Q: What does r²SCAN+rVV10 give for polar orthorhombic (Pca21) Hf0.5Zr0.5O2 with Ge on 6.25% of the cation sites ((111) film at 0% biaxial strain, one quasi-random Hf15Zr15Ge2O64 cell)?
A: The Born effective charge Z* of Ge (average) is 4.43 e, the Born effective charge Z* of Hf (average) is 5.24 e, the Born effective charge Z* of Zr (average) is 5.31 e and the Born effective charge Z* of O (average) is -2.61 e.